First-principles data

| Compound | Space group | Method | Highest polar longitudinal frequency [cm-1] |
|---|---|---|---|
| Ge1 Mn1 O4 | Cmmm | r²SCAN+U and HSE06 | 826 |